Computed values

Hf6VC7 (hafnium vanadium carbide) (C2/m, #12), neutral Hf vacancy (Vac_Hf) (site 3 of 3), pure-element reservoirs, 42-atom supercell by optB88-vdW (remark: doubtful: it includes the strain energy of another functional's geometry) => energy of formation 8.5 eV
ZrTiAs2Te2 (Imm2, #44), neutral Ti vacancy (V_Ti), pure-element reservoirs, 30-atom supercell by OFR2 (remark: doubtful: it includes the strain energy of another functional's geometry) => energy of formation 4.3 eV
B6P5As (Cm, #8), neutral P vacancy (V_P) (site 4 of 5), pure-element reservoirs, 24-atom supercell by mBEEF (remark: doubtful: it includes the strain energy of another functional's geometry) => energy of formation 4.7 eV
Sc6GeSe2S3 (C2/m, #12), neutral native Sc interstitial (Sc_i), pure-element reservoirs, 36-atom supercell by HSE06 (remark: doubtful: it includes the strain energy of another functional's geometry) => energy of formation 4.6 eV
Rb2NaTlF6 (rubidium sodium thallium fluoride) (Fm-3m, #225), neutral antisite Tl on the Rb sublattice (Tl_Rb), pure-element reservoirs, 40-atom supercell by r2SCAN => energy of formation 2.3 eV
Cd6S2SeTe3 (P3m1, #156), neutral antisite Se on the Te sublattice (Se_Te) (site 1 of 3), pure-element reservoirs, 36-atom supercell by SevenNet-l3i5 (machine-learned potential) => energy of formation -0.4 eV
Sr2Mg4InGe3 (strontium magnesium indium germanide) (P-4m2, #115), neutral antisite Ge on the Mg sublattice (Ge_Mg) (site 2 of 3), pure-element reservoirs, 30-atom supercell by PBEsol => energy of formation 1.0 eV
Co-Ni-Al compound Co5Ni2Al7 (P-1, #2), neutral antisite Al on the Co sublattice (Al_Co) (site 1 of 3), pure-element reservoirs, 28-atom supercell by r2SCAN => energy of formation 1.4 eV
Ba2HgSb2 (barium mercury antimonide) (Cmc2_1, #36), neutral Hg vacancy (V_Hg), pure-element reservoirs, 30-atom supercell by SG4 (remark: doubtful: it includes the strain energy of another functional's geometry) => energy of formation 1.8 eV
Au7AgGa2Sb2 (gold silver gallium antimonide) (I4/mmm, #139), neutral Au vacancy (V_Au) (6-fold site), pure-element reservoirs, 24-atom supercell by PBEsol => energy of formation 1.1 eV
Sc-Pt-Bi compound Sc6PtBi2 (P31m, #157), neutral Bi vacancy (V_Bi), pure-element reservoirs, 27-atom supercell by r²SCAN+SOC (remark: doubtful: it includes the strain energy of another functional's geometry) => energy of formation 3.4 eV
Ru-Rh compound Ru4Rh3 (P6_3/m, #176), neutral Ru vacancy (V_Ru) (next to 5 Rh and 7 Ru), 28-atom simulation cell, Ru-rich chemical potentials by HSE06 (remark: doubtful: it includes the strain energy of another functional's geometry) => energy of formation 2.4 eV